Computed values

Ca2MnBiO6 [C2/m], -1.6% uniaxial strain along [010]
functional: HSE
maximum site-projected spin moment: 3.159 Bohr magnetons

NiAg2CuSn4 [C2/m, No. 12]
functional: r²SCAN
E_f: -0.01 eV atom⁻¹

CaMgTi4O10 [Amm2], +1% uniaxial strain along [001]
functional: BLYP
calculated lowest direct band-gap energy E_dir: 2.917 eV

FeAl [Pm-3m], +0.8% biaxial strain in the (111) plane
functional: PBEsol+DMFT
long-time d-shell moment in the paramagnet (maximum over sites): 0.600 Bohr magnetons
instantaneous d-shell moment (maximum over sites): 1.737 Bohr magnetons
mass enhancement m*/m: 1.741

Ta2Sn3Te10 [P-3m1, No. 164], +2% biaxial strain in the (0001) plane
functional: r2SCAN+D3(BJ)
out-of-plane strain normal to (0001): -1.548 %

Ag4SnBi [F-43m]
functional: SevenNet-l3i5 (machine-learned potential)
lowest Γ-point phonon frequency excluding acoustic modes (imaginary reported as negative): -25.97 cm^-1

ordered Sn0.5Si6.5Pb [P-42m, No. 111]
functional: SG4
K_0: 78 GPa

scandium(III) selenide [Fddd, No. 70], +3% uniaxial strain along [001]
functional: LDA
hole effective mass (harmonic mean over directions): 0.323 m0

CoFeAs [P4/nmm, No. 129]
functional: GGA-PBEsol
lowest Γ-point phonon frequency excluding acoustic modes (imaginary reported as negative): 137.5 cm^-1

MgLiCuSnSTe3 [P1]
functional: AM05
hole effective mass (harmonic mean over directions): 0.393 m0

BeZnSi2P4 [Fmm2, No. 42]
functional: HSE
calculated band-gap energy: 1.57 eV

C6H8P2 [P2_1/c, No. 14]
functional: LDA
remark: doubtful
hole effective mass (harmonic mean over directions): 0.556 m0